Simulation summary

Compound & Case & Theory & Remark & Result \\
\hline
hydrolysis of the Si-H bond of Si(GeH3)2F-H (SiGe cluster model) in water & 3 additional explicit water molecules, pure water, associative mechanism & ωB97M-V/C-PCM//B3LYP-D4 & this method missed its lab check & Gibbs energy barrier at 25 °C (largest rise from the reactants or any minimum reached first) 84.2 kJ/mol; log10 of the Eyring rate per bond in s⁻¹ (25 °C, in pure water) -2.0 \\
Si–O bond scission by the HF2⁻ ion in water for the SiH(OH)2–OSiH3 cluster model of hydrogen silsesquioxane (HSQ) & microsolvated by 3 extra waters, 1 mol/L etchant, associative route & PBE0-D3(BJ)/SMD//B3LYP-D4 & this method missed its lab check & Gibbs energy barrier at 25 °C (largest rise from the reactants or any minimum reached first) 41.4 kJ/mol; log10 of the Eyring rate per bond in s⁻¹ (25 °C, 1 mol/L of etchant) 5.5 \\
Si-F bond breaking in Si(OH)2F-F (etch species: OH⁻, solvent: water) & microsolvated by 3 extra waters, 1 mol/L etchant, associative route & PBE0-D3(BJ)/SMD//B3LYP-D4 & this method missed its lab check & Gibbs energy barrier at 25 °C (largest rise from the reactants or any minimum reached first) 56.5 kJ/mol; log10 of the Eyring rate per bond in s⁻¹ (25 °C, 1 mol/L of etchant) 2.9 \\
aqueous Si–N bond cleavage in Si(OH)3-N(SiH3)2 (Si3N4 cluster model) by H2O with the assistance of H3PO4 & microsolvated by 3 extra waters, 1 mol/L etchant, associative route & r²SCAN-D4/SMD//B3LYP-D4 & this method missed its lab check; ωB97M-V's Si-N barriers are far below those from measured etch rates & Gibbs energy barrier at 25 °C (largest rise from the reactants or any minimum reached first) 73.1 kJ/mol; log10 of the Eyring rate per bond in s⁻¹ (25 °C, 1 mol/L of etchant) 0.0 \\
the aqueous cleavage of the Si-C bond of Si(OH)3-CH=CH2 (a cluster model of a low-k film, as made or after a plasma) by HF & 3 further explicit waters, etchant at 1 mol/L, associative path & DLPNO-CCSD(T)/CBS//B3LYP-D4 plus ωB97M-V/SMD solvation & this method missed its lab check & Gibbs energy barrier at 25 °C (largest rise from the reactants or any minimum reached first) 143.9 kJ/mol; log10 of the Eyring rate per bond in s⁻¹ (25 °C, 1 mol/L of etchant) -12.4 \\
H2PO4⁻-assisted hydrolysis of the Si–O bond in Si(OSiH3)2(OH)-OSiH3 (SiO2 cluster model) in aqueous solution & 3 additional explicit H₂O, etchant at 1 mol L⁻¹, alternative pathway (associative) rather than the lowest found & ωB97M-V/C-PCM//B3LYP-D4 & this method missed its lab check & Gibbs energy barrier at 25 °C (largest rise from the reactants or any minimum reached first) 54.6 kJ/mol \\
aqueous cleavage of the Sn-O bond of Sn(CH3)(OH)2-OSn(OH)2CH3 (a cluster model of a tin-oxo resist) by F⁻ & 3 additional explicit H₂O, etchant at 1 mol L⁻¹, path starting with binding of the new group at the metal center & PBE0-D3(BJ)/SMD//B3LYP-D4 & this method missed its lab check; the metal has fewer neighbors than in many solids, so may react far more easily than its film; the metal may hold too few waters; ωB97M-V's barriers on metals are below measured ones; forms with a further bridge, which can be much lower, were left out & Gibbs energy barrier at 25 °C (largest rise from the reactants or any minimum reached first) 33.1 kJ/mol; log10 of the Eyring rate per bond in s⁻¹ (25 °C, 1 mol/L of etchant) 7.0 \\
the aqueous cleavage of the Si-Si bond of Si(OH)3-SiH3 (a cluster model of silicon) by H2F3⁻ & 3 further explicit waters, etchant at 1 mol/L, associative path & LC-ωPBE-D3(BJ)/SMD//B3LYP-D4 & this method missed its lab check & Gibbs energy barrier at 25 °C (largest rise from the reactants or any minimum reached first) 76.4 kJ/mol; log10 of the Eyring rate per bond in s⁻¹ (25 °C, 1 mol/L of etchant) -0.6 \\